First-principles data

[LDA] CdB2O4 (I4/m), -1.2% uniaxial strain along [001]: me* = 0.58 m_0
[GLLB-SC] cubic SrSnO₃ (Pm3̄m, cubic), (111) plane strained biaxially by +3%: me* = 0.23 m_0
[LDA] Ruddlesden-Popper Ba₂SnO₄, uniaxially strained by +2% along [110]: me* = 0.38 m_0
[BEEF-vdW] C₇H₃IN₄ (P2₁, monoclinic), under an applied pressure of 3 GPa: me* = 3.93 m_0
[LDA] Pb₃CdS₄ (Amm2, orthorhombic): me* = 0.16 m_0
[r²SCAN] AgCd₂GaS₄ (I4̄2m, tetragonal): me* = 0.16 m_0
[LAK] Sn₃Bi₆Te₁₁Se (Cm, monoclinic): me* = 0.17 m_0
[LDA] KSbF₆ (Fm3̄m, cubic), +1.5% uniaxial deformation along [001], cell otherwise fixed: me* = 0.92 m_0